Computed values

With HISS, we obtain for the point defect Hf_Al in α-aluminum(III) oxide (space group R-3c) (net spin 0 μB at charge +1 and 1 μB at charge 0) (remark: this method missed its lab check) a charge-state transition level (+/0) referenced to the VBM of 7.44 eV and a charge-state transition level (+/0) under the CBM of 2.01 eV.